1. tiemannite (mercuric selenide), Zn<sub>Hg</sub> center, 1/16 substitution: r²SCAN substitution energy -1.10 eV
2. Cd<sub>3</sub>Mg<sub>2</sub>S<sub>2</sub>Se<sub>3</sub> (Cm): HSE06 shortest distance between two atoms 2.457 Å
3. CrIrGa2 (Fm-3m), (110) surface, 10.7 Å film: PBEsol+DMFT largest lasting moment of a d shell in the paramagnet 3.841 μB, largest instantaneous moment of a d shell 4.014 μB
4. La<sub>2</sub>PoH<sub>4</sub> (R-3m), neutral Cu<sub>i</sub> center, pure-element reservoirs, 49-atom supercell: HSE06 (remark: doubtful: it includes the strain energy of another functional's geometry) formation energy 1.47 eV
5. Cu2CdGeTe4 (I-42m), Re substituting for Cd, 1 in 4: AM05 (remark: doubtful: it includes the strain energy of another functional's geometry) substitution energy 3.35 eV
6. NbTaHf<sub>2</sub>C<sub>4</sub> (I4/mmm), Cl<sub>C</sub> center (next to 4 Hf, 1 Nb and 1 Ta), 1/16 substitution: HSE06 substitution energy 2.30 eV
7. AgLa<sub>2</sub>F<sub>8</sub> (C2/m), (010) surface, slab thickness = 16.9 Å: r2SCAN+SOC (remark: doubtful: it includes the strain energy of another functional's geometry) surface energy 0.46 J/m2
8. Al<sub>6</sub>Ga<sub>2</sub>Co (P-62m), (10-10) surface, slab thickness = 11.8 Å: r²SCAN surface energy 0.97 J/m2
9. Ni<sub>2</sub>TaTe<sub>3</sub> (P2<sub>1</sub>/m): rVV10 computed band gap 0.00 eV
10. Ru4Ni3, (100) film, about 8 Å thick ({221} on the underlying cubic axes), with Fe for the outermost Ru: PBEsol mean distance to the nearest neighbour 2.437 Å, height between the outermost atoms 7.510 Å, distance from a replaced site to the nearest atom of the rest of the film 2.365 Å
11. Sn<sub>2</sub>Au<sub>4</sub>La<sub>3</sub> (C2/m), (010) surface, slab thickness = 9.4 Å: HSE03 computed band gap 0.00 eV
12. Ga<sub>5</sub>MoSc<sub>2</sub> (I4mm): r²SCAN lattice constant a 6.183 Å, lattice constant c 6.949 Å